Calculated properties

When a (310) slab of SrBr$_2$ [No. 136] is calculated with r²SCAN, the surface energy σ is 0.26 J m⁻².